Computed values

crystal; space group; system; theory; electronic DOS in a window of about ±0.4 eV centered on the Fermi energy [states/eV per atom]; spin polarization near the Fermi level [%]; highest spin magnetic moment among all atomic sites [Bohr magnetons]
MnFeCo4Ga2; R3m; R3m order with 75% unlike pairs; r²SCAN+rVV10; 0.629; -18.81; 3.218